Relaxed structures from a DFT study of the In vacancy at the P core of the Lomer edge dislocation in InP (F-43m)

They can include metastable forms and reference structures, such as a clean host or a free molecule. Learned potentials proposed many of the starting structures, and made any amorphous part.

The defect in the dipole's cell (In279P280, charge -3), relaxed in r2SCAN:
559
Lattice="20.6708 -20.9767 -2.0937 20.6722 20.9767 2.0832 0 0 16.707" pbc="T T T"
In 20.687 -18.758 -0.006
P 22.853 -17.257 -0.007
P 18.716 -17.207 -0.006
In 21.25 -12.772 -0.007
In 25.391 -12.799 -0.008
In 17.187 -12.651 -0.009
In 13.091 -12.495 -0.037
P 23.34 -11.261 -0.007
P 27.551 -11.347 -0.008
P 19.268 -11.204 -0.006
P 11.014 -11.094 -0.004
P 15.197 -11.123 -0.014
In 8.951 -6.92 -0.004
In 13.092 -6.918 -0.005
In 17.187 -6.836 -0.004
In 21.208 -6.737 -0.006
In 25.372 -6.721 -0.009
In 29.588 -6.637 -0.008
In 33.794 -6.64 -0.009
P 11.021 -5.532 -0.003
P 6.934 -5.431 -0.002
P 15.111 -5.433 -0.003
P 19.126 -5.232 -0.005
P 23.243 -5.223 -0.007
P 27.425 -5.163 -0.014
P 35.968 -5.173 -0.01
P 31.694 -5.054 -0.011
In 9.656 -1.221 -0.003
In 12.396 -1.222 -0.003
In 1.558 -0.762 -0.002
In 5.721 -0.844 -0.002
In 16.333 -0.843 -0.005
In 20.501 -0.758 -0.008
In 24.739 -0.7 -0.017
In 38.68 -0.724 -0.014
In 34.366 -0.613 -0.006
In 29.098 -0.528 0.01
In 29.93 2.712 1.965
In 33.436 2.769 2.048
P 27.844 4.094 2.038
P 31.671 4.49 2.031
P 20.223 -20.208 2.083
In 23.115 -15.781 2.082
In 18.987 -15.742 2.081
P 25.276 -14.31 2.081
P 21.102 -14.248 2.082
P 17.105 -14.079 2.084
In 19.289 -9.756 2.082
In 23.364 -9.755 2.081
In 27.549 -9.791 2.08
In 11.02 -9.699 2.082
In 15.201 -9.715 2.073
P 8.923 -8.32 2.086
P 13.119 -8.322 2.084
P 17.257 -8.265 2.081
P 25.452 -8.252 2.079
P 21.31 -8.22 2.082
P 29.622 -8.206 2.079
In 11.024 -4.125 2.086
In 7.065 -4.014 2.086
In 14.985 -4.015 2.085
In 18.908 -3.765 2.084
In 23.04 -3.728 2.081
In 36.105 -3.655 2.079
In 27.291 -3.642 2.077
In 31.679 -3.504 2.087
P 9.073 -2.572 2.085
P 12.975 -2.575 2.085
P 5.254 -2.277 2.087
P 16.796 -2.28 2.084
P 20.891 -2.223 2.081
P 25.065 -2.201 2.074
P 38.332 -2.206 2.076
P 29.386 -2.111 2.075
P 34.011 -2.121 2.08
In 8.504 2.012 2.086
In 13.552 2.01 2.084
In 4.204 2.185 2.087
In 17.853 2.186 2.082
In 22.047 2.221 2.077
In 26.16 2.265 2.054
In 37.255 2.257 2.072
P 11.024 3.21 2.085
P 6.456 3.614 2.086
P 15.595 3.613 2.084
P 19.871 3.72 2.081
P 24.011 3.774 2.074
P 35.558 4.078 2.074
In 8.943 8.014 2.085
In 13.103 8.013 2.085
In 17.328 8.175 2.083
In 21.469 8.202 2.08
In 25.533 8.309 2.063
In 29.592 8.495 2.054
P 11.023 9.607 2.085
P 15.166 9.629 2.085
P 19.377 9.716 2.085
P 23.452 9.768 2.08
P 27.498 9.874 2.08
In 25.53 14.141 2.081
In 17.351 14.246 2.084
In 21.514 14.235 2.083
P 23.592 15.749 2.083
P 19.478 15.751 2.084
In 27.715 5.486 4.135
In 31.682 5.794 4.134
In 20.688 -18.76 4.171
P 22.853 -17.257 4.171
P 18.718 -17.207 4.172
In 21.254 -12.772 4.171
In 25.392 -12.8 4.17
In 17.195 -12.649 4.173
In 13.116 -12.464 4.173
P 23.343 -11.261 4.17
P 27.552 -11.348 4.168
P 19.274 -11.201 4.172
P 11.018 -11.093 4.174
P 15.218 -11.102 4.173
In 8.952 -6.919 4.174
In 13.094 -6.92 4.173
In 17.182 -6.845 4.172
In 21.206 -6.738 4.171
In 25.366 -6.729 4.17
In 33.801 -6.651 4.17
In 29.584 -6.648 4.17
P 11.023 -5.533 4.174
P 6.934 -5.43 4.174
P 15.112 -5.433 4.173
P 19.121 -5.237 4.171
P 23.241 -5.224 4.17
P 27.421 -5.173 4.167
P 35.97 -5.176 4.168
P 31.696 -5.07 4.171
In 9.656 -1.221 4.174
In 12.396 -1.223 4.174
In 1.558 -0.764 4.175
In 5.722 -0.844 4.175
In 16.333 -0.845 4.172
In 20.499 -0.763 4.17
In 24.723 -0.726 4.164
In 38.681 -0.73 4.164
In 29.008 -0.634 4.161
In 34.382 -0.635 4.163
P 7.936 0.62 4.175
P 14.116 0.617 4.173
P 3.75 0.739 4.176
P 18.302 0.737 4.171
P 22.502 0.769 4.169
P 26.723 0.837 4.164
P 36.675 0.831 4.166
P 30.569 1.41 4.153
P 32.801 1.395 4.163
In 11.025 4.806 4.173
In 6.651 5.107 4.175
In 15.401 5.106 4.172
In 19.61 5.193 4.17
In 23.738 5.229 4.162
In 35.672 5.504 4.161
P 8.92 6.445 4.174
P 13.128 6.443 4.173
P 17.445 6.665 4.172
P 21.619 6.728 4.171
P 25.616 6.896 4.166
P 29.592 7.138 4.166
P 33.781 7.132 4.164
In 11.022 11.175 4.174
In 15.168 11.182 4.173
In 19.357 11.218 4.172
In 23.431 11.213 4.167
In 27.504 11.272 4.165
P 17.267 12.722 4.173
P 25.451 12.723 4.17
P 13.096 12.77 4.172
P 21.41 12.754 4.171
In 19.69 17.241 4.171
In 23.815 17.213 4.171
P 21.832 18.757 4.17
P 20.223 -20.208 6.26
In 23.115 -15.781 6.26
In 18.987 -15.742 6.262
P 25.276 -14.31 6.258
P 21.103 -14.248 6.26
P 17.105 -14.079 6.262
In 19.289 -9.756 6.262
In 23.362 -9.757 6.259
In 27.548 -9.795 6.258
In 11.02 -9.699 6.266
In 15.201 -9.714 6.272
P 8.923 -8.32 6.263
P 13.119 -8.321 6.262
P 17.257 -8.265 6.264
P 25.451 -8.256 6.259
P 21.31 -8.22 6.26
P 29.621 -8.211 6.257
In 11.024 -4.126 6.262
In 7.065 -4.015 6.263
In 14.985 -4.015 6.262
In 18.907 -3.767 6.259
In 23.035 -3.732 6.259
In 27.281 -3.655 6.258
In 36.107 -3.656 6.256
In 31.684 -3.509 6.257
P 9.073 -2.572 6.262
P 12.975 -2.575 6.262
P 5.255 -2.277 6.264
P 16.795 -2.28 6.261
P 20.889 -2.223 6.259
P 25.061 -2.203 6.259
P 38.333 -2.207 6.255
P 29.376 -2.111 6.258
P 34.011 -2.113 6.256
In 8.504 2.012 6.263
In 13.552 2.01 6.262
In 4.204 2.185 6.264
In 17.852 2.184 6.26
In 22.04 2.215 6.26
In 26.138 2.251 6.259
In 37.262 2.253 6.255
In 29.918 2.758 6.258
In 33.453 2.761 6.257
P 11.023 3.21 6.262
P 6.456 3.614 6.263
P 15.595 3.613 6.261
P 19.871 3.719 6.261
P 24.007 3.771 6.259
P 27.819 4.091 6.257
P 35.565 4.078 6.257
P 31.688 4.485 6.258
In 8.944 8.013 6.262
In 13.105 8.012 6.262
In 17.329 8.174 6.261
In 21.468 8.2 6.26
In 25.524 8.317 6.258
In 29.587 8.512 6.258
P 11.024 9.605 6.261
P 15.167 9.627 6.261
P 19.378 9.714 6.26
P 23.446 9.773 6.259
P 27.491 9.88 6.258
In 25.531 14.141 6.258
In 17.355 14.243 6.262
In 21.517 14.233 6.26
P 23.593 15.748 6.259
P 19.48 15.75 6.26
In 20.687 -18.758 8.349
P 22.853 -17.257 8.348
P 18.716 -17.207 8.349
In 25.39 -12.8 8.348
P 23.34 -11.261 8.348
P 27.551 -11.348 8.348
In 17.187 -6.836 8.35
In 21.207 -6.737 8.348
In 25.367 -6.729 8.347
In 33.8 -6.65 8.344
In 29.584 -6.647 8.345
P 19.126 -5.231 8.349
P 23.243 -5.223 8.349
P 27.421 -5.172 8.35
P 35.97 -5.177 8.344
P 31.696 -5.069 8.343
In 38.681 -0.731 8.346
In 34.382 -0.635 8.35
P 18.302 0.737 8.349
P 36.675 0.831 8.345
P 17.445 6.665 8.35
P 21.619 6.728 8.349
P 29.593 7.138 8.349
P 33.781 7.132 8.349
In 19.358 11.216 8.349
P 17.268 12.719 8.349
P 25.451 12.723 8.347
P 21.41 12.754 8.348
In 19.691 17.24 8.348
In 23.816 17.212 8.348
P 21.832 18.756 8.348
In 21.25 -12.772 8.35
In 17.187 -12.651 8.354
In 13.092 -12.495 8.384
P 19.268 -11.204 8.35
P 11.014 -11.094 8.352
P 15.197 -11.123 8.359
In 8.951 -6.92 8.353
In 13.092 -6.918 8.351
P 11.021 -5.532 8.351
P 6.934 -5.431 8.351
P 15.111 -5.432 8.351
In 9.656 -1.222 8.351
In 12.396 -1.223 8.351
In 1.558 -0.764 8.354
In 5.721 -0.844 8.352
In 16.333 -0.845 8.35
In 20.498 -0.764 8.35
In 24.722 -0.726 8.355
In 29.008 -0.634 8.355
P 7.936 0.62 8.352
P 14.116 0.617 8.35
P 3.75 0.738 8.353
P 22.502 0.769 8.35
P 26.723 0.837 8.354
P 30.569 1.41 8.363
P 32.801 1.396 8.351
In 11.024 4.806 8.351
In 6.651 5.107 8.352
In 15.401 5.106 8.351
In 19.61 5.193 8.351
In 23.738 5.229 8.357
In 27.715 5.486 8.378
In 35.672 5.504 8.353
In 31.682 5.794 8.381
P 8.92 6.445 8.351
P 13.128 6.443 8.351
P 25.616 6.896 8.35
In 11.023 11.171 8.351
In 15.17 11.179 8.35
In 23.431 11.213 8.351
In 27.505 11.272 8.351
P 13.098 12.765 8.351
P 20.223 -20.208 10.436
In 23.109 -15.781 10.438
In 18.977 -15.743 10.442
P 25.272 -14.311 10.436
P 21.096 -14.249 10.437
P 17.092 -14.084 10.44
In 19.29 -9.755 10.438
In 23.364 -9.754 10.437
In 27.549 -9.791 10.435
In 11.018 -9.703 10.445
In 15.206 -9.706 10.438
P 8.921 -8.322 10.44
P 13.117 -8.322 10.439
P 17.262 -8.26 10.437
P 25.452 -8.252 10.438
P 21.311 -8.22 10.437
P 29.622 -8.206 10.436
In 11.023 -4.126 10.44
In 7.064 -4.015 10.44
In 14.985 -4.014 10.439
In 18.909 -3.763 10.438
In 23.041 -3.727 10.438
In 36.106 -3.655 10.433
In 27.292 -3.641 10.44
In 31.678 -3.503 10.427
P 9.073 -2.572 10.44
P 12.975 -2.575 10.44
P 5.254 -2.277 10.441
P 16.796 -2.279 10.439
P 20.891 -2.221 10.44
P 25.066 -2.199 10.445
P 38.332 -2.206 10.434
P 29.386 -2.108 10.442
P 34.011 -2.122 10.432
In 8.504 2.012 10.44
In 13.552 2.01 10.439
In 4.204 2.185 10.441
In 17.853 2.186 10.439
In 22.047 2.221 10.442
In 37.255 2.256 10.439
P 11.023 3.21 10.44
P 6.456 3.614 10.441
P 15.595 3.614 10.439
P 19.871 3.72 10.44
P 24.011 3.774 10.445
P 35.558 4.077 10.439
In 8.943 8.013 10.441
In 13.104 8.012 10.439
In 17.329 8.174 10.439
In 21.469 8.202 10.44
P 11.023 9.606 10.44
P 15.166 9.628 10.439
P 19.377 9.715 10.437
P 23.452 9.768 10.438
P 27.498 9.874 10.436
In 25.53 14.141 10.436
In 17.355 14.243 10.437
In 21.515 14.234 10.436
P 23.592 15.749 10.436
P 19.479 15.751 10.437
In 26.16 2.266 10.463
In 33.435 2.769 10.466
P 27.844 4.095 10.475
P 31.671 4.491 10.485
In 25.533 8.309 10.453
In 29.593 8.495 10.461
In 29.93 2.714 10.55
In 20.659 -18.752 12.525
P 22.837 -17.258 12.524
P 18.677 -17.208 12.525
In 21.252 -12.772 12.525
In 25.391 -12.799 12.524
In 17.192 -12.65 12.526
In 13.116 -12.477 12.527
P 23.341 -11.261 12.524
P 27.551 -11.347 12.524
P 19.272 -11.203 12.526
P 11.015 -11.101 12.528
P 15.214 -11.107 12.526
In 8.951 -6.921 12.528
In 13.092 -6.919 12.527
In 17.186 -6.837 12.526
In 21.208 -6.737 12.525
In 25.373 -6.721 12.526
In 29.588 -6.637 12.523
In 33.794 -6.64 12.523
P 11.021 -5.533 12.528
P 6.933 -5.431 12.528
P 15.111 -5.433 12.527
P 19.125 -5.232 12.526
P 23.243 -5.223 12.525
P 27.425 -5.163 12.53
P 35.968 -5.173 12.523
P 31.695 -5.054 12.526
In 9.655 -1.221 12.528
In 12.396 -1.222 12.528
In 1.558 -0.762 12.531
In 5.721 -0.844 12.529
In 16.333 -0.843 12.527
In 20.502 -0.756 12.529
In 24.74 -0.699 12.536
In 38.679 -0.724 12.524
In 34.365 -0.614 12.518
In 29.098 -0.525 12.508
P 7.934 0.619 12.528
P 14.115 0.618 12.528
P 3.749 0.738 12.53
P 18.302 0.738 12.527
P 22.504 0.771 12.528
P 26.738 0.839 12.535
P 36.673 0.826 12.519
P 32.766 1.37 12.511
In 11.024 4.807 12.529
In 6.648 5.107 12.53
In 15.4 5.107 12.528
In 19.611 5.196 12.531
In 23.744 5.237 12.545
In 35.653 5.502 12.542
P 8.918 6.444 12.529
P 13.127 6.444 12.528
P 17.443 6.666 12.527
P 21.618 6.731 12.525
P 25.638 6.88 12.532
P 29.599 7.109 12.525
P 33.727 7.084 12.546
In 11.022 11.175 12.528
In 15.167 11.182 12.528
In 19.355 11.218 12.526
In 23.428 11.215 12.524
In 27.503 11.268 12.527
P 17.266 12.722 12.526
P 25.45 12.722 12.523
P 13.095 12.77 12.529
P 21.407 12.756 12.524
In 19.69 17.241 12.526
In 23.815 17.212 12.525
P 21.831 18.756 12.526
P 30.561 1.528 12.708
In 27.726 5.426 12.672
In 31.652 5.677 12.715
P 20.223 -20.207 14.613
In 23.109 -15.781 14.611
In 18.976 -15.743 14.608
P 25.272 -14.311 14.612
P 21.095 -14.249 14.612
P 17.092 -14.084 14.612
In 19.29 -9.755 14.614
In 23.364 -9.754 14.612
In 27.551 -9.789 14.611
In 11.018 -9.703 14.61
In 15.206 -9.706 14.615
P 8.921 -8.322 14.616
P 13.117 -8.322 14.615
P 17.262 -8.26 14.615
P 25.453 -8.252 14.612
P 21.311 -8.22 14.613
P 29.622 -8.203 14.611
In 11.023 -4.126 14.616
In 7.064 -4.015 14.616
In 14.985 -4.015 14.615
In 18.909 -3.764 14.614
In 23.043 -3.726 14.613
In 27.313 -3.614 14.612
In 36.097 -3.646 14.61
In 31.659 -3.474 14.611
P 9.073 -2.573 14.616
P 12.975 -2.575 14.616
P 5.254 -2.278 14.617
P 16.796 -2.28 14.615
P 20.892 -2.223 14.614
P 25.067 -2.202 14.613
P 38.332 -2.208 14.609
P 29.386 -2.065 14.611
P 34.01 -2.107 14.61
In 8.498 2.013 14.617
In 13.551 2.015 14.615
In 4.193 2.188 14.618
In 17.861 2.192 14.614
In 22.09 2.24 14.614
In 37.185 2.274 14.608
In 26.356 2.381 14.613
In 33.256 2.816 14.61
P 11.025 3.21 14.616
P 6.448 3.613 14.617
P 15.596 3.614 14.615
P 19.884 3.72 14.614
P 24.069 3.773 14.613
P 28.281 3.943 14.608
P 31.174 4.15 14.612
P 35.451 4.063 14.611
In 8.943 8.014 14.617
In 13.102 8.013 14.616
In 17.326 8.176 14.615
In 21.464 8.203 14.613
In 25.518 8.311 14.612
In 29.585 8.488 14.611
P 11.022 9.607 14.617
P 15.164 9.63 14.616
P 19.373 9.717 14.614
P 23.443 9.774 14.612
P 27.491 9.872 14.612
In 25.53 14.14 14.612
In 17.352 14.246 14.615
In 21.514 14.234 14.613
P 23.592 15.748 14.613
P 19.478 15.75 14.614
P 30.561 1.525 16.515
In 27.726 5.425 16.547
In 31.65 5.677 16.509
P 7.934 0.619 16.705
P 14.115 0.618 16.702
P 3.75 0.739 16.706
P 18.302 0.738 16.701
P 22.504 0.77 16.699
P 26.738 0.837 16.689
P 36.674 0.827 16.698
P 32.767 1.37 16.711
In 11.024 4.807 16.703
In 6.648 5.108 16.705
In 15.399 5.108 16.702
In 19.611 5.196 16.697
In 23.743 5.237 16.68
In 35.653 5.502 16.679
P 8.918 6.445 16.704
P 13.127 6.444 16.704
P 17.443 6.667 16.703
P 21.618 6.731 16.702
P 25.638 6.879 16.692
P 29.598 7.109 16.697
P 33.726 7.084 16.675
In 11.021 11.177 16.704
In 15.166 11.184 16.704
In 19.355 11.218 16.703
In 23.427 11.215 16.701
In 27.503 11.268 16.696
P 17.265 12.722 16.703
P 25.45 12.722 16.701
P 13.094 12.772 16.704
P 21.407 12.756 16.702
In 19.689 17.241 16.702
In 23.815 17.212 16.701
P 21.832 18.756 16.701
